DFT results

formula	symmetry	system	theory	remark	result
ZnGa3ON3	P1	Li on Zn's site, site 1a at 0.16 0.82 0.25, in equilibrium with the phases into which the crystal would decompose	r²SCAN with HSE06 band edges	further charges may be stable	defect formation energy ΔH$_{D}$,q (q = 0, E$_{F}$ = E$_{V}$) 2.37 eV; defect formation energy ΔH$_{D}$,q (q = -1, E$_{F}$ = E$_{V}$) 3.12 eV
HgMg$_{3}$Se$_{4}$	No. 31	$\mathrm{Hg_{Mg}}$, site 2a at 0 0.17 0	r²SCAN+rVV10 with HSE06 band edges	-	(+/0) defect level above the top of the valence band 0.15 eV; (+/0) defect level below the bottom of the conduction band 2.42 eV
2H-CuFeO2	P63/mmc	(10-10) surface, ending in CuO2 over 2 Fe	r²SCAN+U	-	filled surface-state position with respect to the VB maximum 0.13 eV; mean in-plane tensile surface stress 1.2 N/m
ZnMg$_{3}$O$_{4}$	No. 221	$\mathrm{Ho_{Zn}}$	r²SCAN with HSE06 band edges	4f levels left out	(+/0) defect level above the top of the valence band 4.17 eV; (+/0) defect level below the bottom of the conduction band 0.03 eV